Simulation summary

[PBEsol on HSE06 geometries] wurtzite GaN (P63mc), Au on Ga's site, charge +1, spin 3/2, about C3v symmetry, nucleus: Au with 4 N at 2.12 Å, part of the defect and with the most spin: Voronoi spin population of the atom = 0.771 electrons
[DFT (r2SCAN)] In-Ga-Zn oxide (amorphous, 2:1:3 metal atomic ratio), Zn atom (bonded to 4 O; to 5 O without the defect; 2.56 Å from the defect) at an O vacancy with one H 2.2 Å away (charge -1; as H on metal; the missing O was bonded to 1 Ga and 2 Zn; the metals nearest to the vacant site are In at 1.6 Å, In at 1.8 Å, Ga at 2.5 Å, Zn at 2.6 Å and Zn at 3.2 Å) (remark: not checked against measurements; a learned potential made the glass; the structure isn't a minimum in HSE06; metals trap two of the electrons, and in HSE06 such forms are almost never as stable as charge +1; includes a lasting rearrangement of the glass; without the cell's charged background, about 0.2 eV higher per unit of positive charge; with the core hole its sign may differ): ΔEB(Zn 1s, initial state) with respect to the pristine-film Zn average = 0.17 eV, Zn 1s binding energy shift in the initial-state approximation, relative to the same atom without the defect = 0.28 eV